Compound & Symmetry & System & Theory & Result \\
\hline
IrCrSb4C6O6F26 & P1, No. 1 & - & r²SCAN+rVV10 & bulk modulus 12 GPa \\
ordered Mg0.5Hg0.5Se0.5S0.5 & R3m, No. 160 & H_{i} & r²SCAN+rVV10, against HSE06's band edges & defect's deepest level, from the nearer band edge 0.03 eV; defect's donor level, below the conduction-band bottom 0.03 eV; defect's acceptor level, above the valence-band top 1.21 eV; formation energy of interstitial H⁺ at the valence-band top 0.57 eV \\
MgCa2TeO6 & P21/c, No. 14 & - & r²SCAN+U, scaled to measurement & energy of Mn²⁺'s emission from r2SCAN+U 1.93 eV \\
BiCdSb & P1, No. 1 & - & r²SCAN+rVV10 & formation energy 0.1 eV per atom \\